formula & case & functional & remark & stable charge state q at E_F = E_V (4H-SiC) [e] \\
\hline
interstitial C near the interfaces of SiO2 on 4H-SiC(0001) and (000-1) & 2.1 Å into the amorphous SiO2 from interface 1, the Si face, (0001), of 4H-SiC against SiO2, bonded to 1 O at charge +2, bonded to 1 H + 1 O + 1 Si at charge -1 & HSE & one site in one model; shallow levels aren't counted; the defect moves or rebonds away from this site; its depth differs with its charge & 2 \\